Compound; Symmetry; Case; Theory; Remark; Result
surface dissociation of adsorbed H2 to 2 adsorbed H atoms on the silicon-terminated (111) facet of NiSi2; -; -; harmonic transition-state theory on rev-vdW-DF2; this method missed its lab check on barriers; "decadic logarithm of the forward rate coefficient in s⁻¹ at 200 °C 1.8; decadic logarithm of the forward rate coefficient in s⁻¹ at 300 °C 3.0; decadic logarithm of the forward rate coefficient in s⁻¹ at 400 °C 3.9; log10 of the reverse reaction rate per site in s⁻¹ at unit coverages and 300 °C 2.3; base-10 logarithm of the reactive sticking coefficient at 300 °C -8.2"
reaction cyclo[C(CH2CH3)(Si)CHCHCHCH]* → (EtCp)* + Si* on Ru/Si-terminated CsCl-type RuSi(110); -; -; harmonic transition-state theory on optB88-vdW//rev-vdW-DF2; the same calculation in rev-vdW-DF2 missed its lab check on barriers; "decadic logarithm of the forward rate coefficient in s⁻¹ at 200 °C 8.3; decadic logarithm of the forward rate coefficient in s⁻¹ at 300 °C 9.3; decadic logarithm of the forward rate coefficient in s⁻¹ at 400 °C 10.0; log10 of the reverse reaction rate per site in s⁻¹ at unit coverages and 300 °C 9.5"
rutile-type TiO2; -; (111) film biaxially strained by +2%, C2 structure, indexed on the parent rutile cell with a ≤ b; PBEsol on r²SCAN+rVV10 geometries; "not checked against measurements; functionals give different space groups"; "average Born effective charge of Ti along the a axis 5.91 e; average Born effective charge of Ti along the b axis 5.91 e; site-averaged BEC of Ti along c 7.56 e; average Born effective charge of O along the a axis -2.95 e; average Born effective charge of O along the b axis -2.95 e; site-averaged BEC of O along c -3.78 e"
P-site-doped InP (F-43m) with 6.1×10²⁰ Se atoms per cm³ (3.12% of that sublattice); -; periodically repeated neutral impurity, at the pure host's r2SCAN+rVV10 lattice constants, SOC not included; r2SCAN; not checked against measurements; "electron Fermi energy (EF − Ec) from the unperturbed host band structure at the same carrier concentration 0.920 eV; rigid-band DOS at EF of the host at the same n-type carrier concentration 3.7e+21 per eV per cm³"
isolated system of one neutral lutetium atom and one neutral gold atom; -; unrestricted formalism, lowest electronic state obtained; scalar-relativistic r²SCAN; -; "Nα − Nβ at R = 1.1 Å 2; Nα − Nβ at R = 1.2 Å 2; Nα − Nβ at R = 1.3 Å 2; Nα − Nβ at R = 1.4 Å 2; Nα − Nβ at R = 1.5 Å 2; Nα − Nβ at R = 1.6 Å 0.00"
ZrO2; Pca21; Au on Zr's site; r2SCAN; the spin is unsure; m_loc(Au), q = -2, PAW-sphere projection 0.52 μB
A-type lanthana; -; diffusion of interstitial Ar, path: the lowest for long-range travel within one plane, charge 0; PBEsol; not checked against measurements; migration energy barrier 1.01 eV
monoclinic hafnia; -; S(O), O site, CN = 3 (Hf), d_avg = 2.08 Å, M = 0 μB (q = +6), 1 μB (q = +5), metastable at q = +5; r2SCAN; "it has rearranged away from the named sites; the same atoms are lower as another defect; one charge is never the lowest (negative U); an unsure charge correction; the carrier changes its orbital on the way; from an extrapolated curve; such barriers missed their lab check, and real ones can be far lower"; classical electron-capture energy barrier from the crossing of the configuration-coordinate curves, initial charge +6 0.25 eV
amorphous InGaZnO4; -; "O atom (of a hydroxyl; neighbours Ga at 1.84 Å (which has 5 O), Zn at 2.00 Å (5 O); H at 0.995 Å; 1.0 Å from the defect) at interstitial H (charge -1; as a hydroxyl; nearest metals Zn at 2.3 Å, Ga at 2.5 Å, Zn at 2.8 Å, Ga at 2.9 Å and Ga at 3.2 Å)"; HSE06 ΔSCF on r²SCAN geometries; "a learned potential made the glass; it may ionize in a larger cell; metals trap two of the electrons, and in HSE06 such forms are almost never as stable as charge +1; includes a lasting rearrangement of the glass; without the cell's charged background, about 0.2 eV higher per unit of positive charge"; O 1s chemical shift in binding energy, referenced to the average of all O sites in the defect-free film 1.18 eV
the gas-phase dissociation SbFBr → SbF + Br; -; -; PBE0-D3(BJ)//ωB97X-D3(BJ); not checked against measurements; 0 K bond dissociation energy 2.85 eV
gas-phase DEA reaction MoO2S + e⁻ → MoO2 + S⁻; -; -; r²SCAN-D4//ωB97X-D3(BJ); not checked against measurements; minimum energy thermochemically required for the reaction at 0 K 2.25 eV
combined attack of HF and H3O⁺ on a Sc(OH)2(H2O)-OSc(OH)2(H2O) cluster representing Sc2O3 with Sc–O bond rupture in aqueous medium; -; 3 more waters included explicitly, 1 mol dm⁻³ etchant with its components already associated, metal first takes up the new ligand; B3LYP-D4/C-PCM; "this method missed its lab check; the metal has fewer neighbors than in many solids, so may react far more easily than its film; the metal may hold too few waters; ωB97M-V's barriers on metals are below measured ones; forms with a further bridge, which can be much lower, were left out"; Gibbs free energy rise ΔG (25 °C, between the two barrier-defining points of ωB97M-V) 49.5 kJ/mol
the gas-phase dissociative ionization e⁻ + Co(O2CH) → Co⁺ + O2CH + 2 e⁻; -; -; B2GP-PLYP-D3(BJ)//ωB97X-D3(BJ); "not checked against measurements; spin-contaminated; an electronic state is unsure"; minimum energy thermochemically required for the reaction at 0 K 10.94 eV
amorphous In2O3; -; "In atom (bonded to 5 O; 3.04 Å from the defect) at interstitial H (charge -1; as a hydroxyl; nearest metals In at 2.7 Å, In at 2.8 Å, In at 2.9 Å, In at 3.0 Å and In at 3.1 Å)"; r2SCAN; "such values missed their lab check, which had only other elements; a learned potential made the glass; it may ionize in a larger cell; metals trap two of the electrons, and in HSE06 such forms are almost never as stable as charge +1; the sign means little, as η is near 1"; "C_Q (e²qQ/h) of ¹¹⁵In -140 MHz; asymmetry parameter η of the electric field gradient tensor 0.90"
CuS2; Pnnm; -; PBEsol; not checked against measurements; "combined area of the spin-up and spin-down Fermi surfaces 25.7 Å⁻²; vF (Fermi-surface average) 6.22 ×10⁵ m/s; g(EF), electronic density of states per atom at the Fermi level 0.417 states/(eV atom)"
Cl-terminated Si(100)-(2×1), one Cl per surface dimer atom; -; inhibitor layer of butanethiol (bound by BuSH + Cl* → C4H9S* + HCl), cell footprint 1.18 nm²; r²SCAN+rVV10; "this method missed its lab check on layers' densities and losses; this layer may not form"; ΔE_rxn per added molecule, 5.1 → 5.9 nm⁻² 0.45 eV
substitutional fluorine impurity (F_O) in an amorphous oxide of Ga and Zn in the atomic ratio 1:5; -; threefold O site in the pristine host with Ga at 1.80 Å and Zn at 1.89 and 1.98 Å, EF = EC, ½F2 and ½O2 as references; r2SCAN; "a learned potential made the glass; not checked against measurements; one site in one model"; formation energy in charge state +1 -0.86 eV
4L-WS2 (AbA CaC AcA CbC); -; stacking listed bottom to top, anions in uppercase; LDA; not checked against measurements; "average electrostatic potential at the atoms of layer 2 relative to those of layer 1 (layers numbered from the bottom) 90.1 mV; average electrostatic potential at the atoms of layer 3 relative to those of layer 2 (layers numbered from the bottom) 0.0 mV; average electrostatic potential at the atoms of layer 4 relative to those of layer 3 (layers numbered from the bottom) -90.1 mV"
As dangling bond (backed by one As, one Ga and one In) with added OH near the interface of Al2O3 on As-terminated In0.5Ga0.5As(001); -; depth 0.9 Å in the In0.5Ga0.5As, upper As-terminated (001) face against Al2O3, interface 1; HSE06; "one site in one model; the passivant doesn't stay bonded at the defect; the defect moves or rebonds away from this site"; total spin magnetization in charge state -2 0.00 μB
W-O bond breaking by H2O in the water-solvated WO2(OH)-OWO2OH cluster model of WO3; -; neat H₂O, hydrolytic route, 3 added explicit H₂O; LC-ωPBE-D3(BJ)/SMD//B3LYP-D4; "this method missed its lab check; the change with temperature is unreliable; the metal has fewer neighbors than in many solids, so may react far more easily than its film; the metal may hold too few waters; ωB97M-V's barriers on metals are below measured ones; forms with a further bridge, which can be much lower, were left out"; "log10 of the pseudo-first-order Eyring rate constant per bond in s⁻¹ at 80 °C in pure water 5.2; log10 of the pseudo-first-order Eyring rate constant per bond in s⁻¹ at 160 °C in pure water 6.5"
Sc-substituted m-phase Hf0.5Zr0.5O2 (P21/c) with a Sc cation fraction of 6.25% and a compensating O-vacancy fraction of 1.56%; -; -1% biaxial strain relative to the polar phase's (111) plane, lowest-energy orientation for this phase, one Hf15Zr15Sc2O63 SQS cell; HSE06 on r²SCAN+rVV10 geometries; "not checked against measurements; the monoclinic phase is strongly distorted"; "energy of the highest filled state with respect to the polar Pca2_1 film's, with the anions as the alignment reference -0.12 eV; conduction-band-minimum shift from the polar Pca21 film's value, anion-aligned 0.20 eV"
BaNi2Ge2; I4/mmm; r2SCAN lattice parameters and atomic positions; LAK; -; "ρ₀λ product along a (constant mean free path approximation) 10.7 ×10⁻¹⁶ Ω m²; c-axis ρ₀λ figure of merit in the constant-mean-free-path approximation 29.3 ×10⁻¹⁶ Ω m²; product of bulk resistivity and electron mean free path ρ0λ (constant λ, conductivity averaged over directions) 13.6 ×10⁻¹⁶ Ω m²"
amorphous phase of In-Ga-Zn-O with 3:1:2 cation stoichiometry; -; O atom (neighbours In at 2.13 Å (which has 6 O), In at 2.15 Å (6 O), In at 2.18 Å (5 O)), defect-free quenched configuration #2, spectral broadening 1 eV, measured ZnO peak used as the energy calibration standard; r²SCAN with half a core hole; "not checked against measurements; a learned potential made the glass"; "X-ray absorption cross-section σ at O K-edge peak 1 of 3 0.91 Mb; maximum cross-section σ_max of O K-edge absorption peak 2 of 3 0.83 Mb; σ_peak (O K-edge XAS, peak 3 of 3) 1.00 Mb"
CHNCH adsorbed on Al/Co-terminated CoAl(110); -; -; rev-vdW-DF2; this method missed its lab check; formation energy referenced to gas-phase CH4, NH3 and H2 3.10 eV
thermal ALD of ruthenium on the (0001) surface of ruthenium by sequential exposure to (η4-buta-1,3-diene)(η6-ethylbenzene)ruthenium(0) and (CH3)3CNH2; -; doses: 10 Pa for 2 s then 100 Pa for 10 s, with 5 s purges, PhEt: ethylbenzene; a mean-field microkinetic model on optB88-vdW//rev-vdW-DF2 (worse than guessing on published processes); "this model missed its lab check; the precursor already loosens a ligand as it lands; the model has no sink for the precursor's carbon, so any that stays limits growth; no growth of Ru, with solid C favoured; that may be false, as this functional puts deposition too far uphill; may be a numerical spike"; net Ru atom uptake per ALD cycle at 300 °C 0.00 atoms/nm²
the reaction Al(C2H5)3I* + TaI4* → Al(C2H5)2I* + Ta(C2H5)I4* on Al-terminated Al3Ta(110); -; -; rev-vdW-DF2; this method missed its lab check; barrier height from the separately adsorbed reactants 1.50 eV
amorphous indium gallium oxide with an atomic In:Ga ratio of 1:2; -; "O atom (bonded to 1 In and 2 Ga; 3.18 Å from the defect) at an O vacancy holding one H (charge -1; as H on metal; the missing O was bonded to 2 In and 1 Ga; nearest metals Ga at 1.5 Å, In at 2.0 Å, In at 2.4 Å, Ga at 3.0 Å and Ga at 3.4 Å)"; r2SCAN; "such values missed their lab check; a learned potential made the glass; metals trap two of the electrons, and in HSE06 such forms are almost never as stable as charge +1"; "¹⁷O NMR quadrupolar coupling parameter C_Q 4.91 MHz; asymmetry parameter η of the electric field gradient tensor 0.46"
θ-tantalum nitride; -; Ga–vacancy pair moving on the Ta sublattice, path: the lowest for long-range travel within one plane; PBEsol; not checked against measurements; migration energy barrier 3.10 eV
clean (110) facet of Mo; -; "reaction MoO2Cl2 → MoO2Cl* + Cl* at a full inhibitor layer of hexafluoroacetylacetone (enol) (bound by Hhfac → C5HO2F6* + ½ H2; 2.6 per nm²), cell footprint 1.54 nm²"; r²SCAN+rVV10; "not checked against measurements; other bonds change too"; reaction energy with the products still adsorbed, referenced to the separated reactants -3.09 eV
amorphous gallium zinc oxide with an atomic Ga:Zn ratio of 2:1; -; "Ga atom (bonded to 5 O; to 4 O without the defect; 3.74 Å from the defect) at interstitial H (charge -1; as H on metal; nearest metals Ga at 1.7 Å, Ga at 1.8 Å, Ga at 3.2 Å, Ga at 3.3 Å and Ga at 3.6 Å)"; r2SCAN; "not checked against measurements; a learned potential made the glass; usually not the lowest form at this charge; includes a lasting rearrangement of the glass; without the cell's charged background, about 0.2 eV higher per unit of positive charge; with the core hole its sign may differ"; "initial-state chemical shift of the Ga 1s binding energy from its mean in the defect-free film -0.04 eV; initial-state Ga 1s core-level binding energy shift relative to the same atom in the defect-free structure -0.60 eV"
amorphous phase of In-Ga-Zn-O with 1:1:2 cation stoichiometry; -; "Ga atom (bonded to 4 O; 3.60 Å from the defect) at interstitial H (charge -1; as a hydroxyl; nearest metals Ga at 2.4 Å, In at 2.6 Å, Zn at 2.9 Å, Ga at 3.1 Å and Ga at 3.3 Å)"; HSE06 on r²SCAN geometries; "such values missed their lab check; a learned potential made the glass; metals trap two of the electrons, and in HSE06 such forms are almost never as stable as charge +1; includes a lasting rearrangement of the glass; the sign means little, as η is near 1"; ⁷¹Ga NMR quadrupolar coupling parameter C_Q -20.4 MHz
amorphous Ga2O3; -; Ga atom (bonded to 4 O at 1.81 to 1.90 Å), undefected host, quenched structure no. 2; LAK on r²SCAN geometries; "such values missed their lab check; a learned potential made the glass"; ⁷¹Ga NMR quadrupolar coupling parameter C_Q 26.7 MHz